Simulation summary

Al3Ti in I4/mmm, Co on Ti's site, D022 structure; DFT-PBEsol (remark: not checked against measurements; it's magnetic in only some functionals); defect formation energy relative to the lowest-energy Co site at the Al-rich limit where a native defect becomes spontaneous: 0.00 eV; defect formation energy relative to the lowest-energy Co site at the Ti-rich limit where a native defect becomes spontaneous: 0.74 eV; formation energy above that of the most favorable Co site, for chemical potentials at the middle of their allowed range: 0.00 eV